formula & symmetry & system & method & defect formation enthalpy with the Fermi energy at midgap [eV] \\
\hline
rock-salt SrS & Fm-3m & P on S's site, in the growth that favours it most & r²SCAN+rVV10 with HSE06 band edges & 1.06 \\
Cu$_{2}$HfTe$_{2}$S & C2/m & Mg$_{\mathrm{Cu}}$, 4i site, fractional coordinates 0.05, 0, 0.14, growth regime where this defect forms most readily & r²SCAN with HSE06 band edges & 0.87 \\